DFT results

r²SCAN predicts that Bi8Pd3Rh (C2/m) has an average distance between Pd and its 8 nearest neighbours of 2.957 angstrom and an average distance between Rh and its 8 nearest neighbours of 2.918 angstrom.